Calculated properties

r2SCAN gives a Ga atom (bonded to 5 O; 3.12 Å from the defect) at an O vacancy (charge +2; the missing O was bonded to 3 In; nearest metals In at 2.3 Å, In at 2.6 Å, In at 2.7 Å, Ga at 2.8 Å and Ga at 3.1 Å) in amorphous InGaZnO₄ quenched at 3 K/ps (remark: not checked against measurements; a learned potential made the glass; without the cell's charged background, about 0.2 eV higher per unit of positive charge; with the core hole its sign may differ) an initial-state chemical shift of the Ga 1s binding energy from its mean in the defect-free film of 0.26 eV and an initial-state Ga 1s core-level binding energy shift relative to the same atom in the defect-free structure of 0.08 eV.